Calculations on CHC adsorbed on the Ni/Si termination of NiSi(111) with rev-vdW-DF2 yield a shortest interfacial C–Si bond, adsorbate C to surface Si of 1.87 Å, a shortest interfacial C–Ni bond, adsorbate C to surface Ni of 2.08 Å, a C–C bond length in the adsorbate of 1.41 Å and a d_C–H of the adsorbed species of 1.10 Å.